DFT results

Ga6P3Sb2As (space group C2) by PBE0 → calculated electronic band gap 1.59 eV
ordered Hf0.75Zr0.25Se2 (space group P2/m), sheet, 1 ML by hybrid DFT (HSE06) → calculated electronic band gap 1.15 eV
beta-PbO (space group Pbcm), sheet, 2 layers by r2SCAN+D3(BJ) → cleaving energy 0.35 J/m²
YSc3HfZrO10 (space group Cm) by DFT (PBE) → ΔEf -3.54 eV atom⁻¹